{"compound": "Au8Zn2In", "space_group": "C2/m, No. 12", "method": "DFT-PBEsol", "heat of formation [eV per atom]": -0.1}
{"compound": "Ru2RhAl4", "space_group": "R-3m, No. 166", "method": "DFT-PBEsol", "heat of formation [eV per atom]": -0.6}
{"compound": "Hf5TaVC3", "space_group": "P3m1, No. 156", "method": "MACE-MPA-0 (machine-learned potential)", "heat of formation [eV per atom]": -0.4}
{"compound": "BaAl2ZrO6", "space_group": "R32, No. 155", "method": "DFT-r2SCAN", "heat of formation [eV per atom]": -3.2}
{"compound": "Pt2AgIn4", "space_group": "R-3m", "method": "DFT-HSE06", "heat of formation [eV per atom]": -0.4}
{"compound": "Mg2SnSe4", "space_group": "I-42m, No. 121", "method": "PET-MAD-S 1.6+D3(BJ) (machine-learned potential)", "heat of formation [eV per atom]": -1.0}
{"compound": "Co4V2Si3Ge", "space_group": "Amm2, No. 38", "method": "r²SCAN+rVV10", "heat of formation [eV per atom]": -0.2}
{"compound": "Hf4Ir2Co", "space_group": "R-3m, No. 166", "method": "DFT-r2SCAN", "heat of formation [eV per atom]": -0.8}
{"compound": "WMo3S4Se2Te2", "space_group": "P3m1, No. 156", "method": "r²SCAN+D3(BJ)", "heat of formation [eV per atom]": -0.7}
{"compound": "Rb2MnBr4", "space_group": "I4/mmm, No. 139", "method": "DFT (LDA)", "remark": "not the ground state; doubtful: it includes the strain energy of another functional's geometry", "heat of formation [eV per atom]": -1.5}
{"compound": "Ta4CoNi", "space_group": "Cmme", "method": "DFT-PBEsol", "heat of formation [eV per atom]": -0.3}
{"compound": "CsTaF6", "space_group": "R-3, No. 148", "method": "DFT-HSE06", "remark": "doubtful: it relaxed to a cell whose proportions differ from the given one's by over 8%", "heat of formation [eV per atom]": -3.4}
{"compound": "KBiSTe", "space_group": "R3m, No. 160", "method": "optPBE-vdW", "heat of formation [eV per atom]": -0.8}
{"compound": "VCrMo2C2N2", "space_group": "P-3m1, No. 164", "method": "MACE-MPA-0 (machine-learned potential)", "heat of formation [eV per atom]": -0.3}
{"compound": "IrCu4Ag4", "space_group": "I4/mmm, No. 139", "method": "PET-OMat-S (machine-learned potential)", "heat of formation [eV per atom]": 0.2}
{"compound": "MgZn3W4O16", "space_group": "C2, No. 5", "method": "DFT-PBEsol", "heat of formation [eV per atom]": -2.1}
{"compound": "TiZr3SSe7", "space_group": "P3m1", "method": "HSE06+D3(BJ)", "remark": "doubtful: it includes the strain energy of another functional's geometry", "heat of formation [eV per atom]": -1.5}
{"compound": "Zr4PtSi4", "space_group": "C2/m", "method": "AM05", "remark": "doubtful: it includes the strain energy of another functional's geometry", "heat of formation [eV per atom]": -1.1}
{"compound": "Mn4FePtNi4", "space_group": "P4mm, No. 99", "method": "MACE-MPA-0 (machine-learned potential)", "heat of formation [eV per atom]": 0.0}
{"compound": "ZrMnO4", "space_group": "P21/c", "method": "DFT-PBEsol", "heat of formation [eV per atom]": -2.6}
{"compound": "Na2CdSiSeS3", "space_group": "Cmc21, No. 36", "method": "DFT-HSE06", "heat of formation [eV per atom]": -0.9}
{"compound": "Sr4La4Sb3As", "space_group": "Amm2, No. 38", "method": "MACE-MPA-0 (machine-learned potential)", "heat of formation [eV per atom]": -0.9}
{"compound": "Mg4ZnSe2Te3", "space_group": "Cm", "method": "DFT-r2SCAN", "heat of formation [eV per atom]": -1.1}
{"compound": "KHgNO3Cl2", "space_group": "P63/mmc, No. 194", "method": "SevenNet-l3i5 (machine-learned potential)", "heat of formation [eV per atom]": -0.9}